Simulation summary

* Pd substituting for one Mo atom 0.7 Å beneath the stepped Mo(321) surface: r2SCAN+rVV10 on rescaled rev-vdW-DF2 geometries (remark: the same calculation in rev-vdW-DF2 missed its lab check on pure metals) ΔE_sub (Pd from Pd(s), Mo to Mo(s)) -0.13 eV, ΔE_seg (this site minus the equivalent site at 4.0 Å depth) -1.04 eV
* Zr in place of one Ru atom in the top plane of the stepped Ru(10-15) surface: r2SCAN+rVV10 on rescaled rev-vdW-DF2 geometries (remark: the same calculation in rev-vdW-DF2 missed its lab check on pure metals) ΔE_sub (Zr from Zr(s), Ru to Ru(s)) -2.03 eV, ΔE_seg (this site minus the equivalent site at 3.9 Å depth) -1.38 eV
* Mo in place of one Co atom 3.8 Å below the Co/Si-terminated CoSi2(110) surface: r2SCAN+rVV10 on rescaled rev-vdW-DF2 geometries (remark: the same calculation in rev-vdW-DF2 missed its lab check on pure metals; metastable, as the impurity lies lower away from the site) E_f(Mo_Co) vs. solid Mo and FM bulk Co 2.18 eV
* Rh(100) slab with a single Zr-for-Rh substitution at 1.8 Å depth: r2SCAN+rVV10 on rescaled rev-vdW-DF2 geometries (remark: the same calculation in rev-vdW-DF2 missed its lab check on pure metals) ΔE_sub (Zr from Zr(s), Rh to Rh(s)) -2.61 eV, ΔE_seg (this site minus the equivalent site at 3.7 Å depth) -0.51 eV